MgZn₂S₃ in Cc
functional: DFT-HSE06
calculated smallest direct gap: 3.72 eV

FeIn₃Ti₂O₁₀ in P2₁
functional: r²SCAN+U
maximum atomic magnetic moment μ_max: 3.92 Bohr magnetons
μ0M: 0.00 T
energy advantage of parallel spin alignment over the best alternative arrangement: -9 meV per magnetic atom

Fe₂Co in Cmcm
functional: DFT-r2SCAN
magnetization M: 2.46 μB/atom

Sc5Bi4Se in I4/mmm
functional: r²SCAN+rVV10
magnetization M: 0.00 μB/atom

BaMgBiF in P4/nmm
functional: r²SCAN+rVV10
crystal density: 6.13 g/cm3
energy relative to the most stable decomposition products: -22 meV/atom
crystal binding energy relative to isolated atoms: 3.98 eV per atom

TiOF in P42/m, (120) surface
functional: DFT-r2SCAN
surface energy per unit area: 0.73 J/m2

PtAu₂ in I4/mmm, (103) face
functional: the study of adsorption in HSE06+D4 (starting from r²SCAN's structures)
H adsorption energy (HSE06+D4): -0.671 eV
CO adsorption energy (HSE06+D4): -1.98 eV
hydrogen adsorption energy minus CO adsorption energy from HSE06 with the D4 dispersion correction: 1.31 eV

ZnInAsTe in R3m, carriers: electrons
functional: DFT-HSE06
effective mass m* of electrons along the axis of smallest mass from the HSE06 hybrid functional: 0.06 m₀
maximum eigenvalue of the electron effective mass tensor at the HSE06 level: 0.08 m₀
assured m*_DOS,e (HSE06): 0.06 m₀
HSE06 Fermi surface complexity factor for electrons: 0.9
assured electron Fermi-surface complexity factor Nv*K* at the HSE06 level: 0.9
minimum vertical separation between the two lowest conduction bands near the CBM (HSE06): 1.47 eV

Mg₃Cd₈BeTe₁₂ in P1
functional: HSEsol
magnetization M: 0.00 μB/atom

W11MoO36 in P1
functional: DFT-HSE06
calculated band gap: 3.21 eV

DyRh₂P₂ in P4/nmm, (111) face
functional: DFT-r2SCAN
electron work function: 4.35 eV

Sr3Ga3N5 in C2/c, neutral N vacancy
functional: DFT-r2SCAN
remark: unsure
vacancy-induced change in total magnetic moment: 0.00 Bohr magnetons

TaNi₂Se₂S in P2₁/m
functional: r²SCAN+rVV10
magnetization M: 0.00 μB/atom

ThRh2Si2 in I4/mmm
functional: DFT-r2SCAN
crystal density: 9.62 g/cm3
energy relative to the most stable decomposition products: -62 meV/atom
crystal binding energy relative to isolated atoms: 6.37 eV per atom
electronic DOS g(EF): 0.54 per eV per atom

Sn7VO16 in C2
functional: r²SCANh
calculated band gap: 2.11 eV

Nb₃Ir₅ in Cmmm
functional: DFT-r2SCAN
shear modulus G: 145 GPa
elastic modulus: 373 GPa